Simulation summary

crystal; system; method; remark; result
CH3CH2CH2CH adsorbed on Al/Cu-terminated η2-CuAl(001) (axes b < c < a); -; rev-vdW-DF2; this method missed its lab check; formation energy relative to CH4(g) and H2(g) 2.48 eV
interstitial H in amorphous Sn-Zn oxide (Sn:Zn = 2:1); mean over sites, Fermi level at the conduction band minimum, against ½H2; DD-PBE0; "a learned potential made the glass; not checked against measurements; some of its traps are shallow in r2SCAN, and may ionise in a larger cell"; formation energy in charge state -1 0.11 eV
CH3C(CH)(CH3)NH2(ads) on W(110); -; RPBE//rev-vdW-DF2; the same calculation in rev-vdW-DF2 missed its lab check; formation energy referenced to gas-phase CH4, NH3 and H2 3.16 eV
an interstitial N2 molecule in amorphous InGaZnO4 (cooled at 3 K/ps); at a site beside a void where it rests at charge 0 as an N2 molecule, with N bonded to no metal, and N bonded to no metal, Fermi level at the conduction band minimum, against N2 gas; HSE06; "a learned potential made the glass; not checked against measurements; without dispersion; one site in one model; includes a lasting rearrangement of the glass"; formation energy in charge state 0 1.48 eV
SiH2I on Si-terminated tetragonal WSi2(112) in the presence of preadsorbed iodine (5.6 × 10¹⁴ atoms/cm²); surface cell area 1.24 nm²; r2SCAN+rVV10//rev-vdW-DF2; "the same calculation in rev-vdW-DF2 missed its lab check on clean surfaces; the surface itself rearranges; the layer rearranges into a higher form than its reference, and a lower one may exist; an adsorbed state may be short-lived; the layer has a lower arrangement that the search missed; may include a further rebuilding of the surface"; "formation energy referenced to gas-phase SiH4, HI and H2 -0.79 eV; ΔΔE_ads vs. clean surface (positive = weaker binding) 1.06 eV"
CH3C(CH3)CH3 adsorbed on the Al/Ru-terminated RuAl(110) surface; -; RPBE//rev-vdW-DF2; "the same calculation in rev-vdW-DF2 missed its lab check; some starts fell apart, so it may be short-lived"; formation energy relative to CH4(g) and H2(g) 3.75 eV
interstitial F near the a-HfO2/a-InGaZn4O7 interface; 3.3 Å into the amorphous InGaZn4O7 from interface 1, bonded to 1 In + 1 Zn at charge -1, Fermi level at the VBM of amorphous InGaZn4O7, against F2 molecules; HISS; "one site in one model; includes a wider rearrangement of the stack; not converged with the cell's size; not checked against measurements"; defect formation energy in charge state -1 0.11 eV
atomic phosphorus adsorbed on Si-terminated Mo5Si3(110); -; rev-vdW-DF2; this method missed its lab check; formation energy relative to PH3(g) and H2(g) -1.35 eV